DFT results

Formula	Symmetry	System	Theory	Result
Y5Pd4Ga	No. 123	neutral yttrium vacancy defect (Vac_Y) (site 1 of 3), 40-atom host supercell, chemical potentials taken from the elemental phases	DFT (r2SCAN)	formation energy 2.4 eV
Ti6Co5	No. 65	-	DFT (r2SCAN)	density of states within about 0.4 eV of the Fermi level 1.083 states/eV per atom